Task: estimate the DFT-r2SCAN result for oxygen vacancy in amorphous Ga–Zn–O (Ga:Zn = 5:1) (174-atom supercell, sample 5) (remark: a learned potential made the glass; not checked against measurements; corrected for the glass's own relaxation).
Answer: long-range migration barrier from the deepest site (charge +2) 1.48 eV